First-principles data

Task: estimate the HISS result for a defect pair of a Cr interstitial defect and a B substitutional in elemental silicon (total spin moment of 4 μB in the +1 charge state and 5 μB in the 0 charge state) (remark: this method missed its lab check).
Answer: donor level (+/0) above Ev 0.23 eV and donor ionization energy (+/0) 1.19 eV

Q: What does GGA-PBEsol give for the band of the O-H stretch of hydrogen-bonded OH bonded to Si (one mode per cell) at the reacting site after the step Hf-O-H* + Ti(OMe)4 → Hf-O-Ti(OMe)3* + MeOH (earlier: HfCl4 binds at O-H and loses Cl as HCl, then H2O replaces the grafted group's Cl with OH, releasing HCl (three times)) on α-cristobalite SiO2(101) with 4.9 single silanols per nm² (1.6 nm² cell) (remark: the product may have lower forms)?
A: The mean bond length ⟨r⟩ of the stretching bonds is 1.017 Å.

Task: estimate the r²SCAN result for a defect pair of a substitutional Sr impurity at the Hf site and a substitutional C impurity at the O site in ordered Hf0.5Zr0.5O2 (Pc) (polar orthorhombic phase, Hf and Zr in alternate (001) planes, charge -1, at a 3-fold site of O, C1 symmetry, local vibrational mode: the highest of 2, mainly a stretch of O-C) (remark: its lab check passed, but had no case like this).
Answer: harmonic isotopic shift Δν relative to ¹²C on ¹³C labeling of the defect's C atom -19.5 1/cm and ¹⁶O → ¹⁸O isotope shift of the harmonic frequency for an O atom 1.47 Å from the defect C atom -19.2 1/cm

Task: estimate the ωB97M-V//r²SCAN+rVV10 result for the reaction Co(CO)3(NO) → Co(CO)2(NO)* + CO (neutral ligand's displacement) on hydroxylated monoclinic HfO2(-111), with 2.3 terminal OH and 2.3 bridging OH per nm² (1.31 nm² cell) (remark: not checked against measurements; a higher saddle may lie on the way; its electronic state is in doubt).
Answer: apparent activation energy (TS relative to the separated reactants) -0.13 eV and energy barrier of the reverse surface reaction, from adsorbed products 0.23 eV

Q: What does HISS + transition-state theory with r²SCAN prefactors give for interstitial N2 in a-InGaZnO with In:Ga:Zn = 2:1:2 (averaged over sites neighbouring voids) (remark: a learned potential made the glass; not checked against measurements; a lower hop is often missed; one hop doesn't show how mobile it is)?
A: The log10 rate of the lowest-barrier N2 diffusion hop, in s⁻¹, charge state 0, T = 100 °C is -4.4, the log10 rate of the lowest-barrier N2 diffusion hop, in s⁻¹, charge state 0, T = 250 °C is 0.3 and the log10 rate of the lowest-barrier N2 diffusion hop, in s⁻¹, charge state 0, T = 400 °C is 3.0.

Q: What does HSE give for Ni on La's site in hexagonal La2O3 (P-3m1) (charge +1, spin 2, about Cs symmetry, nucleus: O with 5 La at 2.67 to 2.81 Å and 4 O at 2.96 to 3.03 Å, 3.34 Å from the atom with the most spin) (remark: a lower, rearranged state exists)?
A: The ¹⁷O isotropic hyperfine coupling constant is -10.2 MHz, the anisotropic part b of the ¹⁷O hyperfine interaction (A∥ = a_iso + 2b) is -31.6 MHz, the eQV_zz/h at the ¹⁷O nucleus is -15.8 MHz, the electric field gradient asymmetry parameter is 0.01, the net spin within the atom's Voronoi cell is 0.878 electrons and the s-orbital spin population in the atom's PAW sphere is 0.012 electrons.

Q: What does r²SCAN+rVV10//rev-vdW-DF2 give for the Nb(CH3)3Cl2 adsorbate on the Si termination of NbSi2(10-12) with an existing N(CH3)2 adlayer (3.3 N(CH3)2 nm⁻²) (cell cross-section 1.53 nm^2) (remark: the search may have missed a lower arrangement of the layer; a rough estimate, and no saddle; the path's top lies elsewhere)?
A: The energy barrier for the molecule to penetrate the adlayer, relative to the gas phase is 0.85 eV.

Q: What does harmonic transition-state theory on r²SCAN+rVV10//rev-vdW-DF2 give for Ru(CH3)(CO)2(ads) → Ru(CO)2(ads) + CH3(ads) on Ru(0001) (remark: the same calculation in rev-vdW-DF2 missed its lab check on barriers; a ligand is bound by another atom than usual)?
A: The log₁₀ of the forward rate constant kf (s⁻¹) at 200 °C is 8.9, the log₁₀ of the forward rate constant kf (s⁻¹) at 300 °C is 9.4, the log₁₀ of the forward rate constant kf (s⁻¹) at 400 °C is 9.7 and the log10 of the reverse reaction rate per site in s⁻¹ at unit coverages and 300 °C is 5.9.

Q: What does HSE give for a Si vacancy near the interface of HfO2/SiO2 on Si0.75Ge0.25(001) pseudomorphically strained to Si (IF 4, lower (001) Si0.75Ge0.25 face against SiO2, depth 7.3 Å in Si0.75Ge0.25, NN: 1 Ge, 3 Si) (remark: one site in one model; a nearby site is lower; a lower state of another sort isn't counted; includes a wider rearrangement of the stack; the carrier is trapped on other atoms nearby; this method missed its lab check)?
A: The defect transition level (+1/0) above EV of Si0.75Ge0.25 is 0.02 eV, the distance below the Si0.75Ge0.25 CBM of the Fermi level at which charge states +1 and 0 have equal formation energy is 0.89 eV, the Fermi level above the amorphous HfO2 VBM at which charge states +1 and 0 have equal formation energy is 3.50 eV, the trap depth below the conduction band of amorphous HfO2, +1/0 transition is 2.06 eV, the Fermi level above the amorphous SiO2 VBM at which charge states +1 and 0 have equal formation energy is 4.06 eV and the trap depth below the conduction band of amorphous SiO2, +1/0 transition is 3.41 eV.

Task: estimate the RPBE result for Zn at the coincidence interface of Rh(111) with Si-terminated 3C-SiC(111) (one solute atom per 0.75 nm², matched at 4:3 surface cells, rotated by 30°, SiC strained by 0.7% and 0.7%) (remark: not checked against measurements; an idealized interface, with no sites tried inside the SiC).
Answer: minimum segregation energy over all sites, relative to a substitutional site in bulk Rh (negative if bound) -0.15 eV

Task: estimate the RPBE on rescaled r²SCAN geometries result for an extra Cl atom in amorphous W64B20N16 (in one cell, at the most stable site, with nearby atoms W 2.43, W 2.43, W 2.44, W 2.54, N 2.72, N 2.76, W 2.84 Å away, without zero-point energy) (remark: not checked against measurements; a most stable site has a host atom moved to another place, and a lower one may have been missed; a learned potential made the glass).
Answer: absorption energy per atom at the most stable site relative to Cl2 gas 1.62 eV

Q: What does LAK on r²SCAN geometries give for a Zn atom (bonded to 4 O at 1.95 to 1.99 Å) in amorphous phase of In-Ga-Zn-O with 1:1:4 cation stoichiometry (defect-free, melt-quenched sample 6) (remark: such values missed their lab check; a learned potential made the glass)?
A: The ⁶⁷Zn NMR quadrupolar coupling parameter C_Q is 13.9 MHz.